{"compound": "clean TiN(100) surface", "system": "ordered monolayer of the thiol C4H10S (R-SH → RS* + ½ H2, R = butyl)", "method": "r²SCAN+rVV10 on rev-vdW-DF2 geometries", "remark": "not checked against measurements; a small difference, which magnifies errors", "reaction energy per added molecule (on going from 3.20 to 3.74 per nm², negative if favourable) [eV]": -1.3, "reaction energy per added molecule (on going from 3.74 to 4.48 per nm², negative if favourable) [eV]": -1.5}